Simulation summary

Compound & Space group & Theory & Result \\
\hline
orthorhombic Al3Au2Ba3 & #63 & r2SCAN & real part ε_1 of the complex permittivity for 633 nm light -0.48; imaginary part of the dielectric function at 633 nm 10 \\
triclinic SrAgHF6 & #2 & HSE06 & calculated band-gap energy 3.9 eV \\
cubic MnCrNbTa & #216 & r2SCAN & ε″ (interband, 0.5 eV) 52; ε″ (interband, 0.75 eV) 24; ε″ (interband, 1 eV) 21; ε″ (interband, 1.25 eV) 19; ε″ (interband, 1.5 eV) 23; ε″ (interband, 2 eV) 30 \\
tetragonal RuNi2V & #123 & r2SCAN & absolute value of the nuclear quadrupole coupling constant of nickel 11.0 MHz; highest Ni NQR frequency 5.81 MHz; main component V_zz of the EFG tensor at Ru -7.12 ×10²¹ V/m²; EFG asymmetry parameter η at the Ru site 0.00; absolute value of the nuclear quadrupole coupling constant of ruthenium 79.2 MHz; highest Ru NQR frequency 23.8 MHz \\
Y4PdCu2Zn & R-3m & r2SCAN & shortest Y–Cu distance 2.97 Å; shortest Y–Pd distance 2.99 Å; shortest Y–Zn distance 3.04 Å \\
tetragonal Ni15CoGe4 & #123 & r2SCAN & net magnetization 0.3 Bohr magnetons per atom \\
trigonal Sr3OS2 & #164 & r2SCAN & energy separation between the two highest valence bands 0.00 eV \\
orthorhombic Al4NiNd & #63 & r2SCAN & R at λ = 450 nm 55 %; R at λ = 550 nm 55 %; R at λ = 633 nm 55 %; R at λ = 650 nm 55 % \\
CeSnOS2 & P4/nmm & r2SCAN & Ce-projected spin moment magnitude from a calculation with spin-orbit coupling 0.58 Bohr magnetons; total spin magnetic moment with spin-orbit coupling 0.60 μB per formula unit \\
orthorhombic BiY4Se3 & #65 & r2SCAN+rVV10 & yttrium 4d density of states at the Fermi energy per eV per yttrium atom 0.67; bismuth 6s density of states at the Fermi energy per eV per bismuth atom 0.002; bismuth 6p density of states at the Fermi energy per eV per bismuth atom 0.14; selenium 4p density of states at the Fermi energy per eV per selenium atom 0.055 \\
orthorhombic Cd2OSe & #62 & r2SCAN & lightness in the CIE L*a*b* color space 55; CIELAB red-green coordinate a* 0.00; colour coordinate b* -2; CIELAB chroma 2 \\
monoclinic TiAgKSe3 & #11 & r2SCAN+rVV10 & main component V_zz of the EFG tensor at Ti -2.82 ×10²¹ V/m²; EFG asymmetry parameter η at the Ti site 0.25; absolute value of the nuclear quadrupole coupling constant of titanium 16.8 MHz; highest Ti NQR frequency 3.58 MHz \\